* ScNi4B (space group P6/mmm): DFT-r2SCAN plasma frequency 3.79 eV, rms Fermi velocity 3.91 ×10⁵ m/s, resistivity times mean free path 14.2 ×10⁻¹⁶ Ω m², lowest plasma frequency 2.87 eV, highest plasma frequency 5.15 eV, resistivity times mean free path along best axis 8.20 ×10⁻¹⁶ Ω m²
* Ti5MoBi2 (space group I4/mmm): DFT-r2SCAN mean Bader charge (Ti) 0.74 e, mean Bader charge (Mo) -1.33 e, mean Bader charge (Bi) -1.18 e
* La2Ag3AuZn4 (space group P-4m2): DFT-r2SCAN states at the Fermi level 0.78 per eV per atom
* ZrPdAl2 (space group Pnma): DFT-r2SCAN width of hyperbolic range 0.00 eV, mean interband ε2 from 800 to 2500 nm 34
* PaZr4S8 (space group R-3m): DFT-r2SCAN mean Bader basin volume (Pa) 19.4 Å³, mean Bader basin volume (Zr) 13.1 Å³, mean Bader basin volume (S) 27.2 Å³
* YP7 (space group P2_1/c): DFT-r2SCAN theoretical band gap 0.8 eV
* Ba2RhZnN (space group P2_1/m): r²SCAN+rVV10 mean Bader charge (Ba) 1.26 e, mean Bader charge (Rh) -0.67 e, mean Bader charge (Zn) -0.38 e, mean Bader charge (N) -1.47 e
* Gd2ThMg (space group P4/mmm): DFT-r2SCAN states at the Fermi level 0.67 per eV per atom